HSE06 run on 4H-SiC, pair made of a substitutional Ga impurity at the Si site and O at an interstitial site, 4H polytype, charge 0, spin 1/2, on the quasi-cubic site of Si, about Cs symmetry, nucleus: C with 4 Si at 1.86 to 1.90 Å, 2.83 Å from the atom with the most spin, mean of 2 alike finished: isotropic ¹³C hyperfine coupling constant = 20.6 MHz, b(¹³C) (where A∥ = a + 2b) = 3.79 MHz, Voronoi spin population of the atom = 0.035 electrons, s-orbital spin population in the atom's PAW sphere = 0.004 electrons, l = 1 component of the spin population in the atom's PAW sphere = 0.018 electrons